Simulation summary

Task: estimate the DFT (r2SCAN) result for NaTbTe2 (No. 166) (remark: doubtful: the cells may be in different spin or electronic states, so their differences needn't come from the stated change).
Answer: E_f -1.5 eV atom⁻¹

Q: What does CAM-B3LYP give for CuCoRhF6 (No. 149) (++− spin pattern) (remark: doubtful: the run may have ended in a false, metastable or unconverged electronic or spin state)?
A: The energy relative to the state initialized with parallel spins is 84.82 meV per Co atom.

Q: What does Stillinger-Weber (force field) give for Cd5S4Se (No. 160) (+0.5% (0001) biaxial strain)?
A: The mean atomic volume is 26 Å^3/atom.

Q: What does hybrid DFT (HSE06) give for GaCl2 (Cm) (remark: doubtful)?
A: The me* is 1.26 m₀.

Task: estimate the PET-OMAD-S (machine-learned potential) result for Na3VTe4 (No. 217).
Answer: polycrystalline shear modulus in the Voigt-Reuss-Hill approximation 4.43 GPa, Hill-averaged Young's modulus 12.29 GPa, elastic stiffness constant C11 26.42 GPa, elastic stiffness constant C12 13.89 GPa, elastic stiffness constant C44 3.51 GPa and Voigt-Reuss-Hill Poisson ratio ν_VRH 0.387

Task: estimate the DFT (PBEsol) result for Ag2CdCl4 (C2/m).
Answer: density 4.721 g/cm³, average distance from each atom to its closest neighbor 2.490 Å, lattice parameter a 12.08 Å, lattice parameter b 3.982 Å, c-axis length 7.110 Å and β (conventional cell) 104.8 °

Q: What does DFT (r2SCAN) give for Y2Co5P2 (No. 123) (-1.5% (001) biaxial strain)?
A: The net magnetization is 0.1 Bohr magnetons per atom.

Task: estimate the AM05 result for Rb2MnFeC6N6 (No. 225).
Answer: net magnetization 0.1 Bohr magnetons per atom